Formula, System, Theory, Remark, Result
(001)-oriented monoclinic HfO₂ after surface hydroxylation (7.6 × 10¹⁴ OH/cm² in bridging sites), "surface Hf atom (bonded to 6 O; 1.6 Å below the adsorbate-free surface's top heavy atom) beside the adsorbed product of the step O-H* + (O)2Hf(NMe2)2* → (O)3Hf(NMe2)* + HNMe2 (earlier: Hf(NMe2)4 binds at O-H and loses NMe2 as HNMe2, then the grafted group loses NMe2 as HNMe2 to another O-H), surface concentration Γ = 0.95 nm⁻²", HSE06 ΔSCF on r2SCAN+rVV10 geometries, "its lab check passed, but had no case like this; its calibration, in a metal, may not carry over; the product may have lower forms; less sure for a transition metal in a compound", "Hf 4f7/2 binding energy (referenced to the vacuum level of the adsorbate-free surface, calibrated to one measured line) 21.42 eV"
"Al(CH₃)₃* on Al/Ni-terminated NiAl(110) bearing 1.2 pre-adsorbed 1,4-diisopropyl-1,4-diazabutadiene (iPr-dad) molecules per nm²", "1.64 nm² cell, iPr-dad: 1,4-diisopropyl-1,4-diazabutadiene", rev-vdW-DF2, this method missed its lab check on clean surfaces, binding energy to the surface (negative if bound) -1.02 eV